Calculated properties

HfO2 (Pca21), S on O's site, on the 4a site with 3 Hf + 1 O neighbours at a mean 2.21 Å / r2SCAN meta-GGA / distance from the S atom to its nearest neighbour, O (charge +4) 1.59 Å / displacement of the S atom from the lattice site (charge +4) 1.22 Å / distance from the S atom to its nearest neighbour, O (charge +2) 1.70 Å / displacement of the S atom from the lattice site (charge +2) 0.25 Å / distance from the S atom to its nearest neighbour, Hf (charge 0) 2.34 Å / displacement of the S atom from the lattice site (charge 0) 0.40 Å
gas-phase dissociative ionization e⁻ + InHEt2 → InEt2⁺ + H + 2 e⁻ / r2SCAN-D4//ωB97X-D3(BJ) (remark: not checked against measurements) / thermochemical threshold energy at 0 K 8.57 eV
wurtzite AlN:Zn (18.8% of cation sites) with compensating N vacancies (6.25% of N sites), fully relaxed, single Al39Zn9N45 SQS / HSE06 hybrid DFT / static permittivity perpendicular to c (at fixed strain) 7.78 / static permittivity along c (at fixed strain) 9.43
an adlayer of TiCp on Si-terminated C54-TiSi2(111), 1.36 nm² cell / RPBE//rev-vdW-DF2 (remark: not checked against measurements) / mean formation energy per adsorbate (0.7 per nm², against Ti(s), CH4(g) and H2(g)) 4.35 eV / mean formation energy per adsorbate (1.5 per nm², against Ti(s), CH4(g) and H2(g)) 4.44 eV / mean formation energy per adsorbate (2.2 per nm², against Ti(s), CH4(g) and H2(g)) 4.59 eV / mean formation energy per adsorbate (2.9 per nm², against Ti(s), CH4(g) and H2(g)) 4.72 eV / mean formation energy per adsorbate (4.4 per nm², against Ti(s), CH4(g) and H2(g)) 5.89 eV